Simulation summary

## LaNpO2I2 [P4mm]
r2SCAN+rVV10 shifted to the HSE06 gap results
E_onset (direct absorption, α = 1/μm): 3.28 eV
theoretical absorption edge offset above E_g: 0.23 eV
E_onset (direct absorption, α = 10/μm): 3.96 eV
α_direct at λ = 589 nm: 0.00 per μm
theoretical maximum power conversion efficiency of a 0.5 μm thick solar cell from direct absorption: 2.1 %

## CsNa2CeI6 [R3]
r2SCAN+U results
Ce magnetic moment: 1.03 μB

## C16H14F2O3S [P1]
r2SCAN+rVV10 results
hole effective mass along a direction 16° from [10−1]: 43 m₀
m* of holes at 21° from the normal to (100): 49 m₀

## La2Pt4Sn3Sb [P-4m2]
r2SCAN meta-GGA results
worst-axis resistivity scaling figure of merit ρ_0 × λ: 27.8 ×10⁻¹⁶ Ω m²

## Na3Zn2RuO6 [C2/m]
HSE06 hybrid DFT results
theoretical smallest direct band-gap energy E_g,dir: 2.51 eV

## SrMn2O6 [P-31m]
r2SCAN+U results
reflectance at a wavelength of 450 nm: 17 %
reflectance at a wavelength of 550 nm: 16 %
reflectance at a wavelength of 633 nm: 12 %
reflectance at a wavelength of 650 nm: 11 %

## TlScS2 [P63/mmc]
r2SCAN shifted to the HSE06 gap results
theoretical absorption edge offset above E_g: 1.79 eV
E_onset (direct absorption, α = 10/μm): 3.49 eV
α_direct at λ = 589 nm: 0.00 per μm
theoretical maximum power conversion efficiency of a 0.5 μm thick solar cell from direct absorption: 1.4 %

## LaPd10Pt2 [Fmmm]
r2SCAN meta-GGA results
La 5d orbital occupancy per atom: 1.8
normalized first moment of the occupied La 5d projected density of states about E_F: -2.83 eV
La 4f orbital occupancy per atom: 0.2
normalized first moment of the occupied La 4f projected density of states about E_F: -1.94 eV
Pd 4d orbital occupancy per atom: 9.3
normalized first moment of the occupied Pd 4d projected density of states about E_F: -2.45 eV

## Fe5GaAl2 [I4/mmm]
r2SCAN meta-GGA results
nearest-neighbour bond length d(Fe–Al): 2.54 Å
NN Fe–Fe separation: 2.54 Å
nearest-neighbour bond length d(Fe–Ga): 2.54 Å

## Rb2HgI2F2 [I4/mmm]
r2SCAN shifted to the HSE06 gap with spin–orbit coupling results
refractive index in the long-wavelength limit: 1.88
ε_∞: 3.55
refractive index at a wavelength of 589 nm: 1.95
Δn (long-wavelength limit): 0.280
Δn(589 nm): 0.346
Abbe number V_d: 15

## Nb3Fe [Pm-3n]
r2SCAN meta-GGA results
interband part of Im ε(ω) at a photon energy of 0.5 eV: 122
interband part of Im ε(ω) at a photon energy of 0.75 eV: 102
interband part of Im ε(ω) at a photon energy of 1 eV: 81
interband part of Im ε(ω) at a photon energy of 1.25 eV: 67
interband part of Im ε(ω) at a photon energy of 1.5 eV: 59
interband part of Im ε(ω) at a photon energy of 2 eV: 31

## Sr2AmSbO6 [P21/c]
r2SCAN meta-GGA results
net magnetic moment μ: 0.60 Bohr magnetons per atom

## AgMnI4 [I-4]
r2SCAN+U+rVV10 results
V_zz at the Ag nucleus: 0.31 ×10²¹ V/m²
quadrupole asymmetry parameter for silver: 0.00
V_zz at the Mn nucleus: 1.07 ×10²¹ V/m²
quadrupole asymmetry parameter for manganese: 0.00
modulus of the manganese nuclear quadrupole coupling e²Qq/h: 8.56 MHz
highest ν_NQR(Mn): 2.57 MHz

## CoNiIr [Imm2]
r2SCAN meta-GGA results
plasma frequency: 5.52 eV
square root of the mean-square Fermi velocity: 3.75 ×10⁵ m/s
bulk resistivity × electron mean free path: 7.43 ×10⁻¹⁶ Ω m²
ħω_p,min: 4.48 eV
largest principal plasma frequency: 6.81 eV
ρλ along the most favorable axis: 4.95 ×10⁻¹⁶ Ω m²

## Y6SeS5 [C2/m]
r2SCAN meta-GGA results
daylight transmittance of a 10 nm film: 71 %
width of the hyperbolic region: 0.00 eV
absorptive part ε_2 of the interband dielectric function averaged from 800 to 2500 nm: 23

## Eu2ZnNiO6 [P21/c]
r2SCAN+U shifted to the HSE06 gap results
refractive index at 589 nm for light polarized along b: 2.79
refractive index for 589 nm light polarised at an angle of 10° to the a-axis: 2.81
n(589 nm) at 46° from c: 2.87

## Ca3PtGa3 [C2/m]
r2SCAN meta-GGA results
worst-axis resistivity scaling figure of merit ρ_0 × λ: 41.9 ×10⁻¹⁶ Ω m²

## Sc5SbSe5 [C2/m]
r2SCAN meta-GGA results
V_zz at the Sb nucleus: 1.47 ×10²¹ V/m²
quadrupole asymmetry parameter for antimony: 0.18
modulus of the antimony nuclear quadrupole coupling e²Qq/h: 19.2 MHz
highest ν_NQR(Sb): 5.74 MHz

## Co3F8·2H2O [P-1]
r2SCAN+U results
density of states effective mass for electrons: 15 m₀
effective density of states at the conduction band edge at 300 K: 1.4e+21 per cm³
splitting between the lowest CB and the next like-spin CB: 0.06 eV
energy distance to the bottom of the conduction band of opposite spin: 0.03 eV
hole effective mass: 27 m₀
valence band DOS mass: 14 m₀

## LaEuIr2B2N2 [P4mm]
r2SCAN meta-GGA results
interband part of Im ε(ω) at a photon energy of 3 eV: 8.4
interband part of Im ε(ω) at a photon energy of 5 eV: 7.3

## Mg8Ga3Sn2 [Cmmm]
r2SCAN meta-GGA results
nearest-neighbour bond length d(Mg–Ga): 2.84 Å
nearest-neighbour bond length d(Mg–Sn): 2.88 Å

## FrCr(CO3)2 [R-3]
r2SCAN+U results
Cr 3d orbital occupancy per atom: 4.1
normalized first moment of the occupied Cr 3d projected density of states about the VBM: -2.05 eV
C 2p orbital occupancy per atom: 1.4
normalized first moment of the occupied C 2p projected density of states about the VBM: -6.53 eV
O 2p orbital occupancy per atom: 4.8
normalized first moment of the occupied O 2p projected density of states about the VBM: -3.64 eV

## Zr2NiPt [P21/m]
r2SCAN meta-GGA results
modulus of rigidity (G): 47.5 GPa
Young's modulus: 130 GPa
transverse contraction ratio: 0.37
density: 10.1 g/cm^3
modulus of hydrostatic compression: 161 GPa
universal elastic anisotropy index: 2.2

## CsNpTeSe [R3m]
r2SCAN+rVV10 results
enthalpy of formation: -1.59 eV per atom

## Ni2Fe3V(PO4)6 [R3]
r2SCAN+U results
theoretical band gap: 1.56 eV

## Fr2MnH5 [I4mm]
r2SCAN meta-GGA results
density of states effective mass for electrons: 2.0 m₀
effective density of states at the conduction band edge at 300 K: 6.9e+19 per cm³
splitting between the lowest CB and the next like-spin CB: 0.05 eV
hole effective mass: 9.8 m₀
valence band DOS mass: 8.3 m₀
hole effective density of states (Nv) at 300 K: 6e+20 per cm³

## TaNi14Zn [P4/mmm]
r2SCAN with spin–orbit coupling results
anisotropy constant K: 0.068 MJ/m³
magnetocrystalline anisotropy energy: 0.0063 meV per magnetic atom
spin magnetisation: 0.47 T

## Fe6CoPd12 [R-3]
r2SCAN meta-GGA results
mean atoms-in-molecules (AIM) basin volume for Fe: 11.0 Å3
mean atoms-in-molecules (AIM) basin volume for Co: 11.3 Å3
mean atoms-in-molecules (AIM) basin volume for Pd: 15.8 Å3

## MgCuAu6 [P4/mmm]
r2SCAN meta-GGA results
density of states at the Fermi level: 0.30 per eV per atom

## Sc2NiGa [Fm-3m]
r2SCAN meta-GGA results
ratio of absorption cross-section to particle volume for a small sphere suspended in water at wavelengths of 400 to 700 nm: 14 μm²/μm³
ratio of absorption cross-section to particle volume for a small sphere suspended in water at wavelengths of 700 to 1350 nm: 11 μm²/μm³

## Sr2NiH4 [Pmmn]
r2SCAN meta-GGA results
nearest-neighbour bond length d(Ni–H): 1.56 Å
nearest-neighbour bond length d(Sr–H): 2.54 Å

## PdGe2 [Cmce]
r2SCAN meta-GGA results
interband part of Im ε(ω) at a photon energy of 3 eV: 18
interband part of Im ε(ω) at a photon energy of 5 eV: 8.7